Computed values

- (CaO)0.529(B2O3)0.257(Al2O3)0.213 glass: r²SCAN+rVV10 (remark: a learned potential made the glass) Cahill-Watson-Pohl minimum thermal conductivity at T = 300 K 1.1 W/(m·K), high-temperature minimum thermal conductivity (Cahill model) 1.2 W/(m·K), longitudinal sound velocity vl 5.75 km s⁻¹, transverse sound speed cT 3.12 km s⁻¹
- amorphous B42Zn40Si18 oxide: r²SCAN+rVV10 (remark: a learned potential made the glass) Cahill-Watson-Pohl minimum thermal conductivity at T = 300 K 1.1 W/(m·K), high-temperature minimum thermal conductivity (Cahill model) 1.2 W/(m·K), longitudinal sound velocity vl 5.43 km s⁻¹, transverse sound speed cT 2.88 km s⁻¹
- Ge11As40Te49 glass (at.%): r²SCAN+rVV10 (remark: a learned potential made the glass; its conductivities tend to be high) Cahill-Watson-Pohl minimum thermal conductivity at T = 300 K 0.26 W/(m·K), high-temperature minimum thermal conductivity (Cahill model) 0.26 W/(m·K), longitudinal sound velocity vl 2.27 km s⁻¹, transverse sound speed cT 1.21 km s⁻¹
- Si0.72Ca0.17Mg0.11O0.545N0.784 glass: r²SCAN+rVV10 (remark: a learned potential made the glass) Cahill-Watson-Pohl minimum thermal conductivity at T = 300 K 1.3 W/(m·K), high-temperature minimum thermal conductivity (Cahill model) 1.7 W/(m·K), longitudinal sound velocity vl 7.79 km s⁻¹, transverse sound speed cT 4.40 km s⁻¹
- B45N45H10 glass (ρ = 2.559 g/cm³): r²SCAN+rVV10 (remark: a learned potential made the glass) Cahill-Watson-Pohl minimum thermal conductivity at T = 300 K 1.9 W/(m·K), high-temperature minimum thermal conductivity (Cahill model) 3.6 W/(m·K), longitudinal sound velocity vl 11.3 km s⁻¹, transverse sound speed cT 6.57 km s⁻¹
- SiO0.181N1.213 glass: r²SCAN+rVV10 (remark: a learned potential made the glass) Cahill-Watson-Pohl minimum thermal conductivity at T = 300 K 1.6 W/(m·K), high-temperature minimum thermal conductivity (Cahill model) 2.4 W/(m·K), longitudinal sound velocity vl 9.75 km s⁻¹, transverse sound speed cT 5.65 km s⁻¹
- amorphous Al58Zr42 oxynitride with 47% N: r²SCAN+rVV10 (remark: a learned potential made the glass) Cahill-Watson-Pohl minimum thermal conductivity at T = 300 K 1.3 W/(m·K), high-temperature minimum thermal conductivity (Cahill model) 1.6 W/(m·K), longitudinal sound velocity vl 7.19 km s⁻¹, transverse sound speed cT 3.83 km s⁻¹
- (Bi2O3)0.318(La2O3)0.233(WO3)0.295(TeO2)0.155 glass: r²SCAN+rVV10 (remark: a learned potential made the glass) Cahill-Watson-Pohl minimum thermal conductivity at T = 300 K 0.49 W/(m·K), high-temperature minimum thermal conductivity (Cahill model) 0.51 W/(m·K), longitudinal sound velocity vl 2.92 km s⁻¹, transverse sound speed cT 1.57 km s⁻¹
- SiO1.172N0.552 glass: r²SCAN+rVV10 (remark: a learned potential made the glass) Cahill-Watson-Pohl minimum thermal conductivity at T = 300 K 1.3 W/(m·K), high-temperature minimum thermal conductivity (Cahill model) 1.7 W/(m·K), longitudinal sound velocity vl 7.56 km s⁻¹, transverse sound speed cT 4.39 km s⁻¹
- (HfO2)0.8(TiO2)0.2 glass: r²SCAN+rVV10 (remark: a learned potential made the glass) Cahill-Watson-Pohl minimum thermal conductivity at T = 300 K 0.93 W/(m·K), high-temperature minimum thermal conductivity (Cahill model) 1.0 W/(m·K), longitudinal sound velocity vl 4.86 km s⁻¹, transverse sound speed cT 2.49 km s⁻¹
- amorphous Ti61Si39 oxide: r²SCAN+rVV10 (remark: a learned potential made the glass) Cahill-Watson-Pohl minimum thermal conductivity at T = 300 K 1.0 W/(m·K), high-temperature minimum thermal conductivity (Cahill model) 1.2 W/(m·K), longitudinal sound velocity vl 5.65 km s⁻¹, transverse sound speed cT 3.09 km s⁻¹
- (SnO2)0.701(In2O3)0.299 glass: r²SCAN+rVV10 (remark: a learned potential made the glass) Cahill-Watson-Pohl minimum thermal conductivity at T = 300 K 0.92 W/(m·K), high-temperature minimum thermal conductivity (Cahill model) 1.0 W/(m·K), longitudinal sound velocity vl 5.09 km s⁻¹, transverse sound speed cT 2.58 km s⁻¹